crystal	system	functional	remark	C-H bond length (min) [Å]	C-H bond length (max) [Å]	bond length d(C-C) [Å]	C–Si bond length [Å]	height above the topmost non-hydrogen atom of the adsorbate-free surface [Å]
dehydrated a-SiO2 (strained, exposed Si sites, 1.4 free OH nm⁻²)	C atom (bonded to 2 H, C and Si) of intact adsorbed (3-aminopropyl)triethoxysilane, areal coverage of 0.69 per square nanometer	r2SCAN+rVV10	one small patch, and a learned potential made the glass; the surface is metastable, as it has a lower form	1.09	1.10	1.53	1.84	-0.1